First-principles data

(100)-oriented PtNiSi2 surface (Pmn21, orthorhombic), 7.0 Å thick film by r²SCAN -> density of states within about 0.2 eV of the Fermi level 0.379 states/eV per atom
ordered BaHf0.5Zr0.5O3 (P4/mmm, tetragonal), V_O^× (next to 1 Hf and 1 Zr), 30-atom supercell, elemental reference states by GGA-PBE -> formation energy 6.5 eV